Relaxed structures from a DFT study of Tl on Si's site at the 30° Shockley partial in Si (Fd-3m)

They can include metastable forms and reference structures, such as a clean host or a free molecule. Learned potentials proposed many of the starting structures, and made any amorphous part.

The defect in the perfect supercell (Si575Tl, charge +1), relaxed in r2SCAN:
576
Lattice="20.0042 -18.8602 0 20.0042 18.8602 0 0 0 15.3993" pbc="T T T"
Si 20.005 -16.504 0.001
Si 22.227 -15.72 0.001
Si 15.558 -13.359 0
Si 22.222 -13.362 0.001
Si 17.781 -12.575 0.001
Si 24.443 -12.579 0.002
Si 11.114 -10.218 -0.001
Si 17.779 -10.217 0
Si 24.44 -10.221 0.003
Si 13.335 -9.434 0
Si 20.001 -9.432 0.001
Si 26.659 -9.436 0.004
Si 13.336 -7.073 -0.001
Si 19.997 -7.074 0
Si 26.622 -7.075 0.026
Si 8.893 -6.289 -0.001
Si 15.556 -6.288 0
Si 22.217 -6.29 0.002
Si 28.831 -6.305 0.022
Si 8.893 -3.929 -0.001
Si 15.558 -3.928 0
Si 22.222 -3.932 0.001
Si 35.569 -3.933 0.004
Si 4.449 -3.145 0
Si 11.114 -3.144 0
Si 17.78 -3.145 0
Si 24.445 -3.147 0.001
Si 31.108 -3.139 0.012
Si 4.448 -0.787 0
Si 11.115 -0.784 0
Si 17.782 -0.786 0
Si 24.446 -0.789 0
Si 31.112 -0.77 0.008
Si 37.792 -0.786 0.001
Si 0.005 -0.001 0.001
Si 6.67 -0.002 0.001
Si 13.336 0.001 0
Si 20.004 -0.001 0.001
Si 26.669 -0.005 -0.001
Si 33.343 -0.008 0
Si 6.668 2.357 0.001
Si 13.337 2.362 0.001
Si 20.005 2.356 0.001
Si 26.67 2.354 -0.001
Si 33.342 2.357 -0.001
Si 8.891 3.142 0.002
Si 15.56 3.144 0.001
Si 22.227 3.141 0
Si 28.892 3.138 -0.001
Si 35.565 3.14 0
Si 8.889 5.503 0.001
Si 15.561 5.504 0.002
Si 22.228 5.499 0
Si 11.112 6.294 0.003
Si 17.784 6.287 0.002
Si 24.45 6.284 0
Si 31.117 6.281 -0.001
Si 17.786 8.645 0.003
Si 24.451 8.642 -0.001
Si 11.112 8.66 0.001
Si 13.352 9.407 0.033
Si 20.008 9.43 0.001
Si 26.673 9.427 -0.001
Si 20.013 11.788 0
Si 26.676 11.786 -0.001
Si 15.607 12.562 0.037
Si 22.234 12.572 -0.001
Si 22.231 14.93 -0.001
Si 17.786 15.714 0.001
Si 13.432 11.749 0.153
Si 18.893 -15.719 1.925
Si 18.89 -13.361 1.926
Si 25.559 -13.361 1.926
Si 14.447 -12.576 1.925
Si 21.112 -12.576 1.927
Si 14.446 -10.216 1.925
Si 21.109 -10.219 1.927
Si 27.779 -10.217 1.926
Si 10.002 -9.434 1.924
Si 16.668 -9.431 1.925
Si 23.329 -9.434 1.928
Si 10.005 -7.074 1.923
Si 16.666 -7.072 1.925
Si 23.31 -7.076 1.936
Si 30.006 -7.075 1.92
Si 12.225 -6.288 1.924
Si 18.887 -6.288 1.926
Si 25.523 -6.291 1.943
Si 5.56 -3.931 1.924
Si 12.226 -3.928 1.924
Si 18.89 -3.93 1.925
Si 25.554 -3.933 1.926
Si 32.236 -3.937 1.925
Si 27.78 -3.151 1.923
Si 7.782 -3.146 1.925
Si 14.447 -3.143 1.925
Si 21.112 -3.145 1.926
Si 34.456 -3.147 1.926
Si 1.117 -0.786 1.925
Si 7.781 -0.787 1.925
Si 14.448 -0.783 1.925
Si 21.114 -0.788 1.925
Si 27.779 -0.79 1.924
Si 34.456 -0.788 1.926
Si 3.338 -0.001 1.926
Si 10.003 -0.002 1.926
Si 16.671 -0.001 1.925
Si 23.336 -0.003 1.925
Si 29.998 0.005 1.932
Si 36.677 -0.002 1.924
Si 3.335 2.356 1.925
Si 10.003 2.357 1.926
Si 16.672 2.358 1.926
Si 23.337 2.355 1.924
Si 30.004 2.364 1.925
Si 36.676 2.356 1.925
Si 5.557 3.142 1.926
Si 12.224 3.143 1.927
Si 18.894 3.142 1.926
Si 25.559 3.14 1.924
Si 32.229 3.139 1.925
Si 12.226 5.503 1.927
Si 18.895 5.5 1.926
Si 25.561 5.498 1.924
Si 32.229 5.5 1.924
Si 7.777 6.285 1.927
Si 14.456 6.265 1.939
Si 21.117 6.286 1.926
Si 27.783 6.283 1.924
Si 14.46 8.618 1.944
Si 21.119 8.643 1.925
Si 27.785 8.642 1.923
Si 9.998 9.427 1.93
Si 16.677 9.428 1.931
Si 23.341 9.428 1.925
Si 16.72 11.789 1.947
Si 23.345 11.786 1.924
Si 18.93 12.572 1.942
Si 25.566 12.571 1.924
Si 18.902 14.93 1.926
Si 21.122 15.717 1.926
Si 32.238 -6.302 1.972
Si 20.005 -16.504 3.85
Si 15.558 -13.36 3.85
Si 11.114 -10.217 3.849
Si 13.335 -9.432 3.849
Si 13.334 -7.072 3.849
Si 26.665 -7.074 3.85
Si 8.895 -6.289 3.848
Si 15.554 -6.287 3.849
Si 28.891 -6.293 3.847
Si 8.894 -3.93 3.849
Si 15.557 -3.928 3.85
Si 28.894 -3.934 3.846
Si 4.451 -3.144 3.85
Si 11.115 -3.145 3.85
Si 17.779 -3.144 3.85
Si 31.117 -3.147 3.845
Si 4.449 -0.787 3.85
Si 17.782 -0.787 3.849
Si 31.118 -0.787 3.848
Si 37.79 -0.787 3.849
Si 0.003 -0.001 3.85
Si 20.003 -0.001 3.85
Si 26.669 -0.004 3.85
Si 33.34 -0.003 3.849
Si 20.005 2.356 3.85
Si 26.671 2.355 3.849
Si 33.341 2.356 3.849
Si 22.227 3.141 3.85
Si 35.563 3.142 3.85
Si 22.229 5.498 3.849
Si 28.894 5.502 3.849
Si 24.451 6.284 3.849
Si 31.117 6.284 3.849
Si 24.453 8.641 3.849
Si 26.674 9.428 3.849
Si 26.68 11.786 3.847
Si 22.234 14.93 3.85
Si 17.787 15.715 3.849
Si 22.227 -15.718 3.85
Si 22.225 -13.361 3.85
Si 17.779 -12.575 3.85
Si 24.447 -12.575 3.851
Si 17.777 -10.217 3.851
Si 24.445 -10.218 3.851
Si 19.998 -9.432 3.852
Si 26.667 -9.433 3.852
Si 19.99 -7.074 3.854
Si 22.208 -6.288 3.858
Si 22.222 -3.931 3.851
Si 35.569 -3.931 3.85
Si 24.445 -3.145 3.851
Si 11.115 -0.786 3.85
Si 24.446 -0.788 3.85
Si 6.671 -0.001 3.85
Si 13.336 -0.001 3.85
Si 6.669 2.357 3.85
Si 13.337 2.358 3.851
Si 8.891 3.142 3.852
Si 15.563 3.133 3.856
Si 28.891 3.143 3.851
Si 8.891 5.501 3.851
Si 15.567 5.488 3.86
Si 11.113 6.286 3.853
Si 17.786 6.284 3.854
Si 11.114 8.645 3.852
Si 17.789 8.642 3.853
Si 13.339 9.425 3.856
Si 20.012 9.428 3.853
Si 13.339 11.787 3.878
Si 20.032 11.786 3.86
Si 15.566 12.57 3.852
Si 22.247 12.573 3.856
Si 18.893 -15.718 5.774
Si 18.892 -13.36 5.774
Si 25.56 -13.36 5.775
Si 14.446 -12.575 5.774
Si 21.114 -12.575 5.775
Si 14.445 -10.216 5.774
Si 21.112 -10.217 5.775
Si 27.782 -10.216 5.776
Si 10.003 -9.433 5.774
Si 16.666 -9.43 5.775
Si 23.334 -9.432 5.776
Si 10.004 -7.073 5.774
Si 16.66 -7.072 5.775
Si 23.331 -7.074 5.775
Si 30.003 -7.072 5.775
Si 12.225 -6.288 5.775
Si 18.878 -6.287 5.775
Si 25.555 -6.29 5.775
Si 32.227 -6.289 5.776
Si 5.563 -3.93 5.774
Si 12.225 -3.929 5.775
Si 18.889 -3.929 5.775
Si 25.558 -3.932 5.774
Si 32.23 -3.93 5.771
Si 7.783 -3.145 5.774
Si 14.447 -3.144 5.775
Si 21.111 -3.143 5.775
Si 27.782 -3.149 5.773
Si 34.453 -3.146 5.773
Si 1.115 -0.786 5.774
Si 7.783 -0.786 5.775
Si 14.448 -0.785 5.775
Si 21.113 -0.786 5.775
Si 27.782 -0.79 5.772
Si 34.454 -0.787 5.772
Si 3.337 -0.001 5.774
Si 10.004 -0.001 5.775
Si 16.672 -0.006 5.777
Si 23.335 -0.001 5.774
Si 30.003 -0.002 5.771
Si 36.676 -0.001 5.773
Si 3.335 2.357 5.774
Si 10.003 2.358 5.776
Si 16.675 2.35 5.777
Si 23.337 2.356 5.774
Si 30.006 2.357 5.772
Si 36.676 2.357 5.773
Si 5.557 3.142 5.775
Si 12.225 3.143 5.776
Si 18.895 3.14 5.777
Si 25.559 3.141 5.774
Si 32.228 3.141 5.773
Si 12.226 5.501 5.777
Si 18.899 5.498 5.776
Si 25.561 5.499 5.774
Si 32.229 5.5 5.773
Si 7.778 6.286 5.776
Si 14.45 6.282 5.778
Si 21.121 6.284 5.776
Si 27.782 6.286 5.773
Si 14.452 8.641 5.778
Si 21.124 8.64 5.775
Si 27.785 8.644 5.773
Si 10 9.429 5.776
Si 16.674 9.43 5.777
Si 23.345 9.428 5.775
Si 16.681 11.789 5.774
Si 23.36 11.785 5.774
Si 18.905 12.573 5.775
Si 25.576 12.572 5.775
Si 18.9 14.931 5.773
Si 21.122 15.716 5.774
Si 20.006 -16.503 7.698
Si 22.228 -15.717 7.699
Si 15.558 -13.359 7.698
Si 22.226 -13.36 7.699
Si 17.78 -12.574 7.699
Si 24.448 -12.575 7.7
Si 11.114 -10.216 7.699
Si 17.778 -10.216 7.699
Si 24.446 -10.217 7.7
Si 13.335 -9.431 7.699
Si 19.999 -9.431 7.699
Si 26.668 -9.432 7.7
Si 13.334 -7.072 7.7
Si 19.991 -7.074 7.695
Si 26.665 -7.073 7.7
Si 8.896 -6.289 7.701
Si 15.554 -6.286 7.701
Si 22.209 -6.288 7.692
Si 28.891 -6.292 7.703
Si 8.894 -3.93 7.7
Si 15.558 -3.927 7.7
Si 22.222 -3.93 7.698
Si 28.894 -3.932 7.699
Si 35.57 -3.929 7.695
Si 4.451 -3.144 7.699
Si 11.115 -3.144 7.7
Si 17.78 -3.145 7.701
Si 24.445 -3.145 7.698
Si 31.116 -3.144 7.696
Si 4.45 -0.786 7.698
Si 11.115 -0.785 7.7
Si 17.782 -0.787 7.702
Si 24.446 -0.787 7.697
Si 31.117 -0.784 7.694
Si 37.79 -0.786 7.697
Si 0.004 0 7.698
Si 6.671 -0.001 7.699
Si 13.337 0 7.701
Si 20.004 -0.001 7.701
Si 26.668 -0.003 7.696
Si 33.34 -0.001 7.696
Si 6.67 2.357 7.699
Si 13.337 2.36 7.701
Si 20.006 2.356 7.701
Si 26.671 2.356 7.697
Si 33.342 2.358 7.696
Si 8.891 3.143 7.7
Si 15.562 3.136 7.7
Si 22.228 3.142 7.701
Si 28.89 3.146 7.693
Si 35.563 3.143 7.698
Si 8.891 5.502 7.701
Si 15.566 5.493 7.697
Si 22.23 5.499 7.701
Si 28.894 5.504 7.697
Si 11.113 6.287 7.701
Si 17.786 6.285 7.7
Si 24.451 6.284 7.7
Si 31.117 6.285 7.698
Si 11.114 8.646 7.701
Si 17.789 8.643 7.699
Si 24.454 8.642 7.7
Si 13.337 9.429 7.702
Si 20.012 9.429 7.699
Si 26.675 9.428 7.7
Si 13.34 11.79 7.672
Si 20.032 11.786 7.688
Si 26.68 11.786 7.701
Si 15.566 12.572 7.698
Si 22.248 12.573 7.693
Si 22.235 14.931 7.697
Si 17.788 15.716 7.698
Si 18.894 -15.717 9.623
Si 18.891 -13.36 9.623
Si 25.56 -13.36 9.624
Si 14.447 -12.575 9.623
Si 21.113 -12.575 9.624
Si 14.447 -10.215 9.623
Si 21.11 -10.218 9.623
Si 27.779 -10.215 9.626
Si 10.003 -9.434 9.625
Si 16.668 -9.431 9.624
Si 23.33 -9.433 9.623
Si 30.002 -9.43 9.624
Si 10.005 -7.073 9.626
Si 16.667 -7.072 9.624
Si 23.311 -7.075 9.614
Si 30.005 -7.072 9.63
Si 12.225 -6.288 9.626
Si 18.888 -6.288 9.625
Si 25.524 -6.29 9.608
Si 32.236 -6.294 9.579
Si 5.561 -3.93 9.624
Si 12.226 -3.928 9.625
Si 18.891 -3.93 9.625
Si 25.554 -3.931 9.621
Si 32.235 -3.929 9.615
Si 7.782 -3.145 9.624
Si 14.447 -3.143 9.626
Si 21.113 -3.145 9.624
Si 27.78 -3.148 9.624
Si 34.456 -3.144 9.619
Si 1.118 -0.785 9.622
Si 7.782 -0.786 9.624
Si 14.448 -0.783 9.626
Si 21.115 -0.787 9.625
Si 27.779 -0.787 9.621
Si 34.456 -0.784 9.618
Si 3.339 0 9.623
Si 10.003 -0.001 9.625
Si 16.671 0 9.627
Si 23.337 -0.002 9.624
Si 29.997 0.012 9.609
Si 36.678 0 9.622
Si 3.336 2.358 9.623
Si 10.003 2.359 9.625
Si 16.672 2.358 9.627
Si 23.338 2.355 9.625
Si 30.003 2.369 9.617
Si 36.677 2.358 9.621
Si 5.558 3.143 9.624
Si 12.225 3.145 9.627
Si 18.895 3.143 9.626
Si 25.56 3.14 9.624
Si 32.229 3.141 9.621
Si 12.225 5.506 9.627
Si 18.896 5.501 9.626
Si 25.562 5.498 9.624
Si 32.23 5.502 9.623
Si 7.777 6.286 9.625
Si 14.454 6.273 9.621
Si 21.118 6.286 9.626
Si 27.783 6.283 9.624
Si 14.457 8.63 9.616
Si 21.12 8.644 9.625
Si 27.785 8.643 9.625
Si 16.677 9.431 9.624
Si 23.342 9.429 9.624
Si 16.721 11.791 9.6
Si 23.346 11.787 9.624
Si 18.931 12.574 9.608
Si 25.567 12.572 9.625
Si 18.904 14.932 9.62
Si 21.124 15.718 9.622
Si 13.434 11.766 11.393
Si 20.006 -16.502 11.548
Si 22.228 -15.718 11.548
Si 15.559 -13.358 11.547
Si 22.223 -13.361 11.548
Si 17.781 -12.574 11.549
Si 24.445 -12.577 11.549
Si 11.114 -10.217 11.549
Si 17.779 -10.216 11.549
Si 24.442 -10.219 11.548
Si 13.335 -9.433 11.549
Si 20.001 -9.432 11.549
Si 26.661 -9.434 11.549
Si 13.336 -7.072 11.549
Si 19.997 -7.074 11.549
Si 26.624 -7.073 11.524
Si 8.893 -6.289 11.55
Si 22.218 -6.289 11.549
Si 28.833 -6.301 11.53
Si 8.893 -3.929 11.549
Si 15.559 -3.928 11.55
Si 22.223 -3.931 11.549
Si 28.887 -3.936 11.55
Si 35.573 -3.928 11.539
Si 4.449 -3.144 11.549
Si 24.445 -3.147 11.549
Si 31.105 -3.123 11.525
Si 4.448 -0.786 11.549
Si 24.447 -0.789 11.549
Si 31.109 -0.759 11.529
Si 37.794 -0.783 11.545
Si 0.007 0 11.547
Si 6.67 -0.001 11.549
Si 26.67 -0.004 11.548
Si 33.343 -0.005 11.545
Si 6.668 2.358 11.549
Si 26.67 2.355 11.548
Si 33.343 2.359 11.545
Si 8.891 3.144 11.55
Si 22.227 3.142 11.55
Si 28.892 3.139 11.548
Si 35.566 3.142 11.547
Si 28.895 5.5 11.549
Si 24.45 6.285 11.549
Si 31.117 6.281 11.549
Si 17.786 8.646 11.55
Si 24.452 8.643 11.549
Si 13.346 9.42 11.536
Si 20.009 9.43 11.55
Si 26.674 9.428 11.549
Si 20.013 11.788 11.549
Si 26.676 11.787 11.549
Si 15.61 12.567 11.514
Si 22.231 14.931 11.549
Si 17.789 15.717 11.546
Si 15.557 -6.288 11.55
Si 11.115 -3.144 11.55
Si 17.781 -3.144 11.55
Si 11.115 -0.783 11.55
Si 17.782 -0.786 11.55
Si 13.336 0.002 11.551
Si 20.005 -0.001 11.55
Si 13.337 2.363 11.551
Si 20.005 2.357 11.55
Si 15.56 3.144 11.553
Si 8.889 5.504 11.551
Si 15.561 5.505 11.553
Si 22.228 5.499 11.55
Si 11.112 6.296 11.552
Si 17.785 6.288 11.551
Si 11.111 8.663 11.553
Si 22.235 12.573 11.55
Si 18.901 -15.712 13.474
Si 18.894 -13.355 13.474
Si 25.547 -13.373 13.475
Si 14.447 -12.578 13.474
Si 21.116 -12.573 13.475
Si 14.447 -10.217 13.474
Si 21.112 -10.216 13.475
Si 27.758 -10.243 13.476
Si 29.966 -9.456 13.478
Si 10.002 -9.434 13.474
Si 16.668 -9.433 13.475
Si 23.334 -9.432 13.475
Si 10.004 -7.073 13.474
Si 16.666 -7.073 13.474
Si 23.327 -7.074 13.475
Si 29.818 -7.114 13.474
Si 12.225 -6.289 13.474
Si 18.887 -6.289 13.475
Si 25.548 -6.292 13.475
Tl 32.215 -6.331 13.487
Si 5.56 -3.929 13.474
Si 12.226 -3.928 13.474
Si 18.891 -3.93 13.474
Si 25.553 -3.934 13.474
Si 32.241 -3.732 13.459
Si 7.782 -3.144 13.474
Si 14.447 -3.144 13.475
Si 21.113 -3.145 13.475
Si 27.777 -3.15 13.473
Si 34.481 -3.119 13.472
Si 1.113 -0.789 13.473
Si 7.782 -0.784 13.474
Si 14.448 -0.783 13.475
Si 21.114 -0.788 13.475
Si 27.779 -0.79 13.473
Si 34.477 -0.757 13.471
Si 3.334 -0.005 13.474
Si 10.004 0.001 13.475
Si 16.671 -0.001 13.475
Si 23.337 -0.003 13.474
Si 30.003 -0.01 13.472
Si 36.695 0.015 13.473
Si 3.33 2.351 13.474
Si 10.003 2.362 13.475
Si 16.672 2.358 13.476
Si 23.337 2.355 13.474
Si 30.005 2.356 13.473
Si 36.683 2.371 13.473
Si 5.551 3.132 13.475
Si 12.225 3.149 13.476
Si 18.894 3.143 13.476
Si 25.559 3.14 13.474
Si 32.229 3.135 13.473
Si 12.225 5.513 13.476
Si 18.895 5.501 13.476
Si 25.56 5.499 13.474
Si 32.229 5.498 13.473
Si 7.761 6.264 13.476
Si 14.449 6.296 13.477
Si 21.117 6.286 13.475
Si 27.782 6.283 13.474
Si 21.119 8.644 13.475
Si 27.785 8.643 13.473
Si 14.449 8.661 13.479
Si 16.676 9.431 13.477
Si 23.341 9.429 13.474
Si 16.672 11.789 13.475
Si 23.345 11.787 13.474
Si 18.896 12.571 13.474
Si 25.566 12.572 13.474
Si 18.896 14.929 13.473
Si 21.118 15.714 13.474
Si 28.887 -3.94 15.394
Si 28.895 5.499 15.397
